Compound, System, Theory, Remark, Calculated thin-slab band gap with surface states for the starting surface [eV], pre-reaction HOMO level of the slab relative to E_vac [eV], pre-reaction slab LUMO (vs. vacuum) [eV], Calculated HOMO–LUMO gap of the thin slab at the TS (including surface states) [eV]
amorphous SiO2 with a surface OH density of 4.1 nm⁻², "reaction O-H* + O-GaCl2* → (O)2GaCl* + HCl (later ligand exchange; following O-H* + GaCl3 → O-GaCl2* + HCl; the grafted Ga is bonded to one O and one OH of the surface), slab area 1.45 nm² per cell", HSE06-D3(BJ)//r²SCAN+rVV10, one patch of a glass that a learned potential made, 6.81, -8.97, -2.16, 6.95